Compound & Case & Theory & Remark & Electron-impact TICS at 70 eV [Å²] & Electron-impact TICS at 100 eV [Å²] & Electron-impact TICS at 200 eV [Å²] & Electron-impact TICS at 500 eV [Å²] & Electron-impact TICS at 1000 eV [Å²] \\
\hline
gaseous Pt(PF3)4 & name: tetrakis(trifluorophosphine)platinum & binary-encounter-Bethe (BEB) theory on G0W0 levels//ωB97X-D3(BJ) & not checked against measurements & 27.8 & 29.2 & 26.1 & 17.0 & 10.7 \\
gaseous YH(vinyl)2 & name: hydridodivinylyttrium & binary-encounter-Bethe (BEB) theory on G0W0 levels//ωB97X-D3(BJ) & not checked against measurements & 16.3 & 15.5 & 12.0 & 6.89 & 4.14 \\